Simulation summary

monoclinic La4SbP2Se in P2/m, #10 | LDA (remark: doubtful: it includes the strain energy of another functional's geometry) | formation energy from the elements -1.6 eV/atom